Computed values

Task: estimate the scalar-relativistic LDA result for a single gas-phase pair of neutral Mo and Pt atoms (lowest electronic state found, relative to the separate atoms) (remark: not checked against measurements; lacks spin-orbit coupling, which matters here).
Answer: potential energy of interaction with the atoms 1.1 Å apart 145.9 eV, potential energy of interaction with the atoms 1.2 Å apart 88.33 eV, potential energy of interaction with the atoms 1.3 Å apart 52.73 eV, potential energy of interaction with the atoms 1.4 Å apart 30.31 eV, potential energy of interaction with the atoms 1.5 Å apart 16.36 eV and potential energy of interaction with the atoms 1.6 Å apart 7.761 eV

Task: estimate the HSE06 ΔSCF on r²SCAN geometries result for a Zn atom (with a share of the trapped electrons; neighbours O at 2.02, 2.09 and 2.22 Å; nearest metal Zn at 2.50 Å; 5.04 Å from the defect) at interstitial H (charge -1; as a hydroxyl; nearest metals Ga at 2.4 Å, Zn at 2.6 Å, Zn at 2.6 Å, In at 2.8 Å and Ga at 2.9 Å) in amorphous In-Ga-Zn-O (In:Ga:Zn = 2:2:1) (remark: not checked against measurements; a learned potential made the glass; it may ionize in a larger cell; metals trap two of the electrons, and in HSE06 such forms are almost never as stable as charge +1; without the cell's charged background, about 0.2 eV higher per unit of positive charge).
Answer: zinc 2p core-level binding energy minus its mean value in the film without defects -0.32 eV

Q: What does r²SCAN+rVV10 give for the reaction SiH3(NiPr2) → SiH2(NiPr2)* + H* (SiH3(NiPr2) = (diisopropylamino)silane) at a full inhibitor layer of butanethiol (bound by BuSH → C4H9* + S* + ½ H2; 2.7 per nm²) on bare W(110) (1.48 nm² cell) (remark: the inhibitors move aside, over an unknown barrier)?
A: The length of the reacting Si–H bond in the transition-state structure is 2.03 Å, the length of the reacting Si–W bond in the transition-state structure is 3.04 Å and the length of the reacting H–W bond in the transition-state structure is 3.03 Å.

Q: What does PBE0-D3(BJ)//ωB97X-D3(BJ) give for the loss of Br⁻ from SnF₃Br on gas-phase electron attachment to leave neutral SnF₃ (remark: not checked against measurements)?
A: The thermochemical threshold at 0 K is -0.25 eV.

Q: What does RPBE on rescaled r²SCAN geometries give for a free-standing 0.75 nm diameter [111] nanowire of Nb (space group Im-3m) (7 atoms per repeat) (remark: this method missed its lab check on elements' work functions)?
A: The work function Φ is 3.59 eV.

Task: estimate the PBEsol ΔSCF on r²SCAN+rVV10 geometries result for a surface Hf atom (bonded to 6 O, and to O of the adsorbate; 1.6 Å below the adsorbate-free surface's top heavy atom) beside intact adsorbed (3-aminopropyl)triethoxysilane on hydroxylated monoclinic HfO₂(1̄11) surface (2.3 terminal OH/nm², 2.3 bridging OH/nm²) (coverage 0.76 per nm²) (remark: its lab check passed, but had no case like this; partly dissociated, with a bond stretched by over 18%; a bond of the surface opens; less sure for a transition metal in a compound).
Answer: ΔBE(Hf 4f7/2) vs. the substrate peak -0.14 eV

Q: What does HISS give for H interstitial defect in a low-density amorphous InGaZnO₄ network (5.24 g cm⁻³) (mean over sites) (remark: a learned potential made the glass; not checked against measurements; in r2SCAN it would probably ionise first at some sites)?
A: The smallest activation energy for an elementary H jump between metal cations, charge state -1 is 0.78 eV.

Q: What does PBEsol give for wz-Al₀.₇₅Sc₀.₂₅N with O impurities on 6.25% of anion lattice sites, compensated by vacancies on 2.08% of cation lattice sites ((0001) film at +2% biaxial strain, one quasi-random Al35Sc12N45O3 cell, single domain) (remark: the same calculation in r2SCAN+rVV10 missed its lab check)?
A: The clamped-film piezoelectric coefficient d33,f along the film normal is 15.48 pm/V.

Task: estimate the r2SCAN result for interstitial F in AuAl2 (space group Fm-3m) (another low site, F next to 2 Al, 1.50 Å from the nearest ideal Al site).
Answer: q_Bader(F) -0.97 e and fluorine atomic volume V from Bader partitioning 11.9 Å^3

Q: What does harmonic transition-state theory on r²SCAN+rVV10//rev-vdW-DF2 give for Al(CH₃)Cl₂(a) → Al(CH₃)Cl(a) + Cl(a) on the Rh(211) facet (remark: the same calculation in rev-vdW-DF2 missed its lab check on barriers; the slab's lower magnetic state isn't used)?
A: The decadic logarithm of the forward rate coefficient in s⁻¹ at 200 °C is 11.7, the decadic logarithm of the forward rate coefficient in s⁻¹ at 300 °C is 11.8, the decadic logarithm of the forward rate coefficient in s⁻¹ at 400 °C is 11.9, the log10 of the backward rate constant in site⁻¹ s⁻¹ at 300 °C and unit coverages is 8.8 and the log10 of the fraction of gas-phase collisions with the surface that lead to reaction at 300 °C is 0.0.

Task: estimate the PBEsol + defect scattering theory result for Ni_V in Si₂V (space group No. 180) (remark: not checked against measurements; only the initial slope, as a whole at.% may add far less).
Answer: isotropic average of the dilute-limit defect resistivity per at.% 68.5 μΩ cm per at.%

Task: estimate the r²SCAN + Boltzmann transport with a constant mean free path result for Bi₂Ni (space group No. 12) (r2SCAN structure, axes b < c < a) (remark: not checked against measurements).
Answer: three-axis-averaged transverse orbital Δρ/ρ(0) at Bℓ = 100 T nm (ℓ the mean free path) 2.1 %, three-axis-averaged transverse orbital Δρ/ρ(0) at Bℓ = 1000 T nm (ℓ the mean free path) 59 %, longitudinal orbital magnetoresistance Δρ/ρ at Bℓ = 100 T nm, averaged over three axes 1.1 % and longitudinal orbital magnetoresistance Δρ/ρ at Bℓ = 1000 T nm, averaged over three axes 26 %

Q: What does r2SCAN give for an In atom (bonded to 5 O; to 6 O without the defect; 2.52 Å from the defect) at interstitial H (charge +1; as a hydroxyl; nearest metals Zn at 2.5 Å, In at 2.5 Å, In at 2.7 Å, In at 2.7 Å and In at 2.8 Å) in amorphous In-Zn-O with In:Zn = 1:2 (remark: not checked against measurements; a learned potential made the glass; without the cell's charged background, about 0.2 eV higher per unit of positive charge; with the core hole its sign may differ)?
A: The initial-state In 1s core-level binding energy shift relative to the In average in the defect-free film is 0.43 eV and the initial-state chemical shift of the In 1s XPS binding energy from the same atom's defect-free value is 0.27 eV.

Q: What does r2SCAN give for InAs:Ge (F-43m, [Ge] = 1.1×10²¹ cm⁻³, 6.25% of the As sublattice) (periodic array of neutral dopants, at the undoped r2SCAN+rVV10 lattice, no spin-orbit coupling) (remark: the same calculation in HSE06 missed its lab check)?
A: The computed Δ(E_C − E_V) on doping for the host-like band edges is -0.037 eV.

Task: estimate the r2SCAN result for substitutional Cl on the O site in amorphous In-Ga-O (In:Ga = 1:5) (at an O site originally bonded to Ga at 1.84 Å, Ga at 1.84 Å, Ga at 1.92 Å) (remark: a learned potential made the glass; not checked against measurements; one site in one model; includes a lasting rearrangement of the glass).
Answer: ΔE for filling V_O with ½Cl₂ (q = 0 → +1, E_F = E_CBM, negative if favorable) -1.78 eV and ΔE for filling V_O with ½Cl₂ (q = +2 → +1, E_F = E_CBM, negative if favorable) -2.90 eV

Task: estimate the HSE06 result for Pd on Mo's site in 2H-MoS2 (space group P63/mmc) (remark: this charge state isn't settled).
Answer: shortest Pd–S separation, defect charge 0 2.31 Å, displacement of Pd from the lattice site in charge state 0 0.53 Å, shortest Pd–S separation, defect charge -1 2.30 Å, displacement of Pd from the lattice site in charge state -1 0.57 Å, shortest Pd–S separation, defect charge -3 2.30 Å and displacement of Pd from the lattice site in charge state -3 0.59 Å

Q: What does HSE06 give for the Cl_O-V_O complex in monoclinic O₂Zr (in its lowest form at each charge) (remark: not checked against measurements)?
A: The relaxation volume for q = +2, E_F at the VBM is 4.0 Å^3 and the relaxation volume (charge state +2, electron reservoir at the CBM) is 2.9 Å^3.

Task: estimate the DLPNO-CCSD(T)/CBS//B3LYP-D4 plus ωB97M-V/SMD solvation result for the H₂O + Si(OH)₃(OSiH₃) reaction yielding SiH₃(OH) + Si(OH)₄ in water (undissociated molecules at 1 mol/L in pure water, no explicit solvent) (remark: checked against only a few measurements).
Answer: ΔG at 25 °C 7.1 kJ/mol

Task: estimate the HSE06 on r²SCAN geometries result for Si3Ge (P-4m2) with In on 2.08% of the Si sites (7.5×10²⁰ cm⁻³) (ordered alloy, periodic array of neutral dopants, site beside 2 Si and 2 Ge, at the undoped r2SCAN lattice, site symmetry mm2, no spin-orbit coupling) (remark: not checked against measurements; another form is close in energy, and other methods may prefer it).
Answer: number of free holes per dopant atom 1

Q: What does r²SCAN on HSE06 geometries give for the N_O-V_O complex in corundum (Al₂O₃) (charge 0, spin 1/2, about C1 symmetry, nucleus: O with 4 Al at 1.85 to 1.98 Å, 1.85 Å from the atom with the most spin) (remark: in a test radical the isotropic part was over 25% off the all-electron value)?
A: The isotropic ¹⁷O HFCC is -16.2 MHz and the ¹⁷O anisotropic HFCC A_aniso (A∥ = A_iso + 2A_aniso) is -3.46 MHz.

Q: What does r²SCAN+rVV10 give for Cu adatom on free-standing 1H-MoSe₂ monolayer with a Mo monovacancy (where it lands)?
A: The QTAIM charge of Cu is 0.49 e, the d_min(Cu–Se) is 2.40 Å and the d_min(Cu–Mo) is 2.96 Å.

Task: estimate the PBEsol on HSE06 geometries result for the F_C-Fᵢ complex in 4H-CSi (4H polytype, charge +1, spin 1/2, on the quasi-cubic site of C, about C1 symmetry, nucleus: Si with 1 F at 1.82 Å and 3 C at 1.83 to 1.86 Å, with the most spin) (remark: probably depends on the cell's size; the isotropic part lacks core polarization).
Answer: isotropic ²⁹Si hyperfine parameter A_iso -34.1 MHz and anisotropic ²⁹Si hyperfine constant b (A∥ = a + 2b) -16.1 MHz

Task: estimate the HSE06-D3(BJ)//r²SCAN+rVV10 result for the reaction CH3* + H* → CH4(g) (recombinative desorption) at two neighbouring top atoms (Al-CH3 and Ga-H) on H-terminated GaN(0001) apart from the reaction site (H on three top atoms in four, 1.05 nm² cell) (remark: r2SCAN+rVV10 missed its lab check on barriers).
Answer: activation energy E_a 2.33 eV

Q: What does r2SCAN give for Cᵢ in β-N₄Si₃ (space group No. 176) (net spin 1 μB at charge +1 and 2 μB at charge 0, in a metastable form at charge 0) (remark: this method missed its lab check)?
A: The transition level ε(+/0) measured from the VBM is 2.27 eV and the transition level ε(+/0) measured down from the CBM is 2.72 eV.